Calculated properties

rev-vdW-DF2 gives RuO4 adsorbed on bare Ti(0001) (coverage 0.84 per nm², intact) (remark: the program warned about an electronic state; partly dissociated, with a bond stretched by over 18%; at best metastable, as a reacted form is lower in r2SCAN+rVV10) a shortest O(adsorbate)-Ti(surface) bond length of 1.98 angstrom.